First-principles data

We ran r²SCAN on orthorhombic Mn2Pt (Pnma) and found that its density is 11.37 g/cm³, its energy above competing phases is 19 meV/atom, its cohesive energy is 4.59 eV/atom and its states at Fermi level is 0.37 per eV per atom.